{"compound": "In6P5As", "space_group": "Pmm2", "system": "neutral In vacancy (site 2 of 4), 24-atom cell", "method": "r2SCAN meta-GGA", "calculated widest DOS gap near the Fermi level EF [eV]": 0.735, "calculated energy separation between the highest filled and lowest empty states [eV]": 0.000}